Computed values

Calculations on Eu3Cu2Se4 (europium copper selenide) (P-3m1) with DFT (r2SCAN) yield an E_form of -1.53 eV atom⁻¹. With r²SCAN+U, we obtain for NiInO3 (nickel indium oxide) (P21/c) an E_form of -1.41 eV atom⁻¹. As measured, B4C (R-3m) has a formation enthalpy of -0.148 eV/atom (298 K). Calculations on B4C (Cmc21) with DFT (r2SCAN) yield an E_form of -0.12 eV atom⁻¹. Calculations on Sr2Lu2O5 (P21/m) with DFT (r2SCAN) yield an E_form of -3.45 eV atom⁻¹. With DFT-PBEsol, we obtain for TiMnRu2Si2 (titanium manganese ruthenium silicide) (P-3m1) an E_form of -0.73 eV atom⁻¹. With r²SCAN+rVV10, we obtain for Ge2WO7 (C2) an E_form of -1.95 eV atom⁻¹. With r²SCAN+rVV10, we obtain for Ni2Sc2Te5 (nickel scandium telluride) (R-3m) an E_form of -0.70 eV atom⁻¹. With DFT (r2SCAN), we obtain for La2Ge2VN5 (P21) an E_form of -1.02 eV atom⁻¹. Calculations on the Hf-Ti-Nb-Ga compound Hf2TiNbGa2 (P42/mmc) with DFT (r2SCAN) yield an E_form of -0.45 eV atom⁻¹. Calculations on K4Ag6BaF24 (potassium silver barium fluoride) (I4) with DFT (r2SCAN) yield an E_form of -1.94 eV atom⁻¹. With DFT (r2SCAN), we obtain for Ba2TaO5 (barium tantalum oxide) (P-1) an E_form of -3.02 eV atom⁻¹. Calculations on SrMo2O4 (strontium molybdenum oxide) (P4/mmm) with DFT (r2SCAN) yield an E_form of -2.29 eV atom⁻¹.